First-principles data

crystal; space group; case; method; density of electronic states g(E) within roughly 0.4 eV on either side of the Fermi level [states/eV per atom]
In4 Ir3 Rh1; I4/mmm; neutral Rh on the In site, supercell size: 32 atoms; r²SCAN; 0.515
O1 Sc1 Zr3; R-3m; -; r²SCAN; 0.905